PBE0-D4//rev-vdW-DF2 predicts that solid C9H27Ge3P (SMILES [CH3][Ge]([CH3])([CH3])[P]([Ge]([CH3])([CH3])[CH3])[Ge]([CH3])([CH3])[CH3]) (molecular crystal, space group P21/c, Z = 4 in the primitive cell, hypothetical structure based on the Si analogue) (remark: the same calculation in rev-vdW-DF2 missed its lab check on differences between like compounds; melting and decomposition are ignored) has a vapour pressure at 0 °C expressed as log₁₀(p/Pa) of 0.3, a vapour pressure at 25 °C expressed as log₁₀(p/Pa) of 1.6, a vapour pressure at 50 °C expressed as log₁₀(p/Pa) of 2.7, a vapour pressure at 100 °C expressed as log₁₀(p/Pa) of 4.5 and a subl. temp. (VP = 1 mmHg) of 309 K. r²SCAN+rVV10//rev-vdW-DF2 gives Cu$_{4}$(C$_{3}$H$_{9}$O$_{3}$P)$_{4}$(O$_{2}$CCF$_{3}$)$_{4}$ (solid, SMILES for C$_{3}$H$_{9}$O$_{3}$P: COP(OC)OC) (disordered molecular crystal modeled as ordered, space group P-1, 2 formula units in the primitive cell) (remark: the same calculation in rev-vdW-DF2 missed its lab check on differences between like compounds; melting and decomposition are ignored) a vapour pressure at 225 °C expressed as log₁₀(p/Pa) of 0.8. rev-vdW-DF2 predicts that solid Os3(CO)10H2 (molecular crystal, space group P-1, 2 formula units per primitive cell) (remark: this method missed its lab check on differences between like compounds; melting and decomposition are ignored; this method overstates metal-organics' vapor pressures, on average over tenfold; this functional's sublimation energies depend on the pseudopotentials) has a vapour pressure at 0 °C expressed as log₁₀(p/Pa) of -1.0, a vapour pressure at 25 °C expressed as log₁₀(p/Pa) of 0.6, a vapour pressure at 50 °C expressed as log₁₀(p/Pa) of 2.0, a vapour pressure at 100 °C expressed as log₁₀(p/Pa) of 4.1 and a subl. temp. (VP = 1 mmHg) of 327 K. rev-vdW-DF2 predicts that solid C6H17BClN (SMILES CC[N+]([BH2-]Cl)(CC)CC) (molecules packed in space group P21, Z(primitive) = 2) (remark: this method missed its lab check on differences between like compounds; melting and decomposition are ignored; this functional's sublimation energies depend on the pseudopotentials) has a vapour pressure at 25 °C expressed as log₁₀(p/Pa) of -1.3, a vapour pressure at 50 °C expressed as log₁₀(p/Pa) of 0.0, a vapour pressure at 100 °C expressed as log₁₀(p/Pa) of 2.1, a vapour pressure at 150 °C expressed as log₁₀(p/Pa) of 3.7 and a subl. temp. (VP = 1 mmHg) of 374 K. rev-vdW-DF2 predicts that In(acac)3(s) (molecular crystal, space group P21/c, Z = 4 in the primitive cell, hypothetical structure based on the Cr analogue) (remark: this method missed its lab check on differences between like compounds; melting and decomposition are ignored; this method overstates metal-organics' vapor pressures, on average over tenfold; a very soft mode may overstate the entropy and pressure; this functional's sublimation energies depend on the pseudopotentials) has a vapour pressure at 75 °C expressed as log₁₀(p/Pa) of 0.1, a vapour pressure at 125 °C expressed as log₁₀(p/Pa) of 2.6 and a vapour pressure at 175 °C expressed as log₁₀(p/Pa) of 4.6. r²SCAN+rVV10//rev-vdW-DF2 gives solid Be4(NO3)6O (molecular crystal, space group P3, 3 formula units per primitive cell) (remark: the same calculation in rev-vdW-DF2 missed its lab check on differences between like compounds; melting and decomposition are ignored) a vapour pressure at 25 °C expressed as log₁₀(p/Pa) of -6.3, a vapour pressure at 75 °C expressed as log₁₀(p/Pa) of -2.9, a vapour pressure at 125 °C expressed as log₁₀(p/Pa) of -0.3, a vapour pressure at 175 °C expressed as log₁₀(p/Pa) of 1.6 and a subl. temp. (VP = 1 mmHg) of 463 K. r²SCAN-D4//rev-vdW-DF2 gives solid Cr(C10H10)(CO)3 (C10H10 has SMILES CC1=Cc2ccccc2C1) (molecules packed in space group P212121, Z(primitive) = 4) (remark: the same calculation in rev-vdW-DF2 missed its lab check on differences between like compounds; melting and decomposition are ignored; this method overstates metal-organics' vapor pressures, on average over tenfold) a vapour pressure at 25 °C expressed as log₁₀(p/Pa) of -2.4, a vapour pressure at 75 °C expressed as log₁₀(p/Pa) of 0.3, a vapour pressure at 125 °C expressed as log₁₀(p/Pa) of 2.4, a vapour pressure at 175 °C expressed as log₁₀(p/Pa) of 3.9 and a subl. temp. (VP = 1 mmHg) of 392 K.